Computed values

According to transition-state theory with Eckart tunneling on PW6B95-D3(BJ)//ωB97X-D3(BJ), the gas-phase reaction CoCp(CO) + Si(CH3)(OSiH3)3 → Co(Si(OSiH3)3)(CH3)Cp(CO) (second reactant: a molecular model of a methyl; surface modeled: a low-k organosilicate) (remark: not checked against measurements; another of the model's groups binds in the highest saddle, which may lie too low; needs a change of spin, so may be far slower; a path in another spin may be far faster) has a log10 of the rate constant in cm³ molecule⁻¹ s⁻¹ (100 °C, singlet path, high-pressure limit) of -26.5, a log10 of the rate constant in cm³ molecule⁻¹ s⁻¹ (200 °C, singlet path, high-pressure limit) of -24.7, a log10 of the rate constant in cm³ molecule⁻¹ s⁻¹ (300 °C, singlet path, high-pressure limit) of -23.5 and a log10 of the rate constant in cm³ molecule⁻¹ s⁻¹ (400 °C, singlet path, high-pressure limit) of -22.6. According to transition-state theory with Eckart tunneling on PBE0-D3(BJ)//ωB97X-D3(BJ), the gas-phase protolysis Cu(acac)2 + N2H4 → Cu(NH2NH)(acac) + Hacac (Hacac: acetylacetone (enol), acac: acetylacetonate) (remark: the same calculation in ωB97M-V missed its lab check on rates) has a log10 of the rate constant in cm³ molecule⁻¹ s⁻¹ (100 °C, high-pressure limit) of -20.8, a log10 of the rate constant in cm³ molecule⁻¹ s⁻¹ (200 °C, high-pressure limit) of -19.4, a log10 of the rate constant in cm³ molecule⁻¹ s⁻¹ (300 °C, high-pressure limit) of -18.4 and a log10 of the rate constant in cm³ molecule⁻¹ s⁻¹ (400 °C, high-pressure limit) of -17.7. According to transition-state theory with Eckart tunneling on CCSD(T)//ωB97X-D3(BJ), the gas-phase ligand exchange WOF4 + SiH2Cl2 → WOClF3 + SiH2ClF (remark: not checked against measurements; part of the path wasn't followed, so the barrier may be higher; its basis overbinds saddles with such heavy atoms, so the barrier is probably too low) has a log10 of the rate constant in cm³ molecule⁻¹ s⁻¹ (100 °C, high-pressure limit) of -21.9, a log10 of the rate constant in cm³ molecule⁻¹ s⁻¹ (200 °C, high-pressure limit) of -20.3, a log10 of the rate constant in cm³ molecule⁻¹ s⁻¹ (300 °C, high-pressure limit) of -19.3 and a log10 of the rate constant in cm³ molecule⁻¹ s⁻¹ (400 °C, high-pressure limit) of -18.5. At the transition-state theory with Eckart tunneling on ωB97M-V//ωB97X-D3(BJ) level, the gas-phase reaction MoO2Br2 + Si(OH)(CH3)(OSiH3)2 → MoO(OSi(CH3)(OSiH3)2)(OH)Br2 (second reactant: a molecular model of a silanol beside a methyl; surface modeled: a low-k organosilicate) (remark: not checked against measurements) shows a log10 of the rate constant in cm³ molecule⁻¹ s⁻¹ (100 °C, high-pressure limit) of -26.0, a log10 of the rate constant in cm³ molecule⁻¹ s⁻¹ (200 °C, high-pressure limit) of -24.3, a log10 of the rate constant in cm³ molecule⁻¹ s⁻¹ (300 °C, high-pressure limit) of -23.2 and a log10 of the rate constant in cm³ molecule⁻¹ s⁻¹ (400 °C, high-pressure limit) of -22.3. According to transition-state theory with Eckart tunneling on PW6B95-D3(BJ)//ωB97X-D3(BJ), the gas-phase reaction MoCl5 + C6H5OH → Mo(OC6H5)Cl4 + HCl (second reactant: a molecular model of a phenolic hydroxyl; surface modeled: an oxidised carbon mask, or a resist) (remark: not checked against measurements) has a log10 of the rate constant in cm³ molecule⁻¹ s⁻¹ (100 °C, high-pressure limit) of -17.5, a log10 of the rate constant in cm³ molecule⁻¹ s⁻¹ (200 °C, high-pressure limit) of -17.1, a log10 of the rate constant in cm³ molecule⁻¹ s⁻¹ (300 °C, high-pressure limit) of -16.9 and a log10 of the rate constant in cm³ molecule⁻¹ s⁻¹ (400 °C, high-pressure limit) of -16.7. At the transition-state theory with Eckart tunneling on PBE0-D3(BJ)//ωB97X-D3(BJ) level, the gas-phase reaction NH3 + cyclo[OSiH2OSiH2OSiH2] → NH2SiH2OSiH2OSiH2OH (second reactant: a molecular model of a siloxane ring of three Si; surface modeled: silica) (remark: not checked against measurements) shows a log10 of the rate constant in cm³ molecule⁻¹ s⁻¹ (100 °C, high-pressure limit) of -28.1, a log10 of the rate constant in cm³ molecule⁻¹ s⁻¹ (200 °C, high-pressure limit) of -24.9, a log10 of the rate constant in cm³ molecule⁻¹ s⁻¹ (300 °C, high-pressure limit) of -22.7 and a log10 of the rate constant in cm³ molecule⁻¹ s⁻¹ (400 °C, high-pressure limit) of -21.2. At the transition-state theory with Eckart tunneling on PW6B95-D3(BJ)//ωB97X-D3(BJ) level, the gas-phase oxidative addition WCp2 + H2O → WHCp2(OH) (remark: the same calculation in ωB97M-V missed its lab check on rates; needs a change of spin, so may be far slower; may be far slower at low pressure; strong spin-orbit coupling is left out) shows a log10 of the rate constant in cm³ molecule⁻¹ s⁻¹ (100 °C, singlet path, high-pressure limit) of -16.5, a log10 of the rate constant in cm³ molecule⁻¹ s⁻¹ (200 °C, singlet path, high-pressure limit) of -16.0, a log10 of the rate constant in cm³ molecule⁻¹ s⁻¹ (300 °C, singlet path, high-pressure limit) of -15.7 and a log10 of the rate constant in cm³ molecule⁻¹ s⁻¹ (400 °C, singlet path, high-pressure limit) of -15.3. According to transition-state theory with Eckart tunneling on CCSD(T)//ωB97X-D3(BJ), the gas-phase protolysis GeH4 + CH3OH → GeH3OCH3 + H2 (remark: the same calculation in ωB97M-V missed its lab check on rates; its basis overbinds saddles with such heavy atoms, so the barrier is probably too low) has a log10 of the rate constant in cm³ molecule⁻¹ s⁻¹ (100 °C, high-pressure limit) of -38.0, a log10 of the rate constant in cm³ molecule⁻¹ s⁻¹ (200 °C, high-pressure limit) of -32.7, a log10 of the rate constant in cm³ molecule⁻¹ s⁻¹ (300 °C, high-pressure limit) of -29.1 and a log10 of the rate constant in cm³ molecule⁻¹ s⁻¹ (400 °C, high-pressure limit) of -26.6.